At the PBEsol on HSE06 geometries level, B replacing Al adjacent to Li replacing Al in aluminum nitride (AlN) (charge 0, spin 1, about C1 symmetry, nucleus: Al with 4 N at 1.87 to 1.91 Å, 4.57 Å from the atom with the most spin) (remark: the isotropic part lacks core polarization) shows an isotropic hyperfine parameter a for ²⁷Al of -9.27 MHz and a ²⁷Al anisotropic hyperfine constant b (A∥ = a + 2b) of 0.35 MHz.